SrPd2Sb2 (I4/mmm), on the lattice of SrPd2As2 / rev-vdW-DF2 / density of states N(E) averaged over approximately E_F ± 0.2 eV: 0.329 states/eV per atom
CoCu2Al3 (P4/mmm) / PBEsol / density of states N(E) averaged over approximately E_F ± 0.2 eV: 0.368 states/eV per atom / spin polarization P close to the Fermi level: -14.40 % / largest on-site spin moment: 0.365 Bohr magnetons / direction-averaged Drude plasma frequency: 5.673 eV / intraband plasma frequency ω_p (E ∥ ab): 5.843 eV / Drude plasma energy ħω_p along the c axis: 5.316 eV
RuSe3Sr (Pm-3m) / PBE / density of states N(E) averaged over approximately E_F ± 0.2 eV: 1.863 states/eV per atom
PdNiSi (P3m1), +0.5% uniaxial strain along [1-100] / AM05+SOC / density of states N(E) averaged over approximately E_F ± 0.2 eV: 0.499 states/eV per atom
W4Mo (I4/m) / PBEsol / density of states N(E) averaged over approximately E_F ± 0.2 eV: 0.487 states/eV per atom
ordered Hf0.25Ti0.75 (P4/mmm), [110], [001] shear strain component = +6.75% / AM05 / density of states N(E) averaged over approximately E_F ± 0.2 eV: 1.664 states/eV per atom / strain energy E_s: 15.23 meV/atom / τ_shear: 3.950 GPa
N5Nb3Zr2 (R-3m) / r2SCAN+SOC (remark: doubtful) / density of states N(E) averaged over approximately E_F ± 0.2 eV: 0.450 states/eV per atom
Co3Fe2Pt3 (P4mm), constrained to the Fe2Co3Ni3 lattice / LAK / density of states N(E) averaged over approximately E_F ± 0.2 eV: 0.462 states/eV per atom / spin polarization P close to the Fermi level: -45.02 % / largest on-site spin moment: 3.175 Bohr magnetons
WV3Si2Ge2 (Pm) / PBEsol / density of states N(E) averaged over approximately E_F ± 0.2 eV: 0.661 states/eV per atom
ordered W0.5Mo0.5N (P6_3/mmc) / PBE / density of states N(E) averaged over approximately E_F ± 0.2 eV: 0.361 states/eV per atom
ordered Hf0.75Ti0.25SeTe, two-dimensional crystal / r2SCAN / density of states N(E) averaged over approximately E_F ± 0.2 eV: 0.173 states/eV per atom
CrF6Rb2 (Fm-3m), +3% biaxial (001) strain at constant perpendicular cell length / PBEsol (remark: doubtful: the average over energy may be far from the value at the Fermi level itself, and can even change the other way) / density of states N(E) averaged over approximately E_F ± 0.2 eV: 0.835 states/eV per atom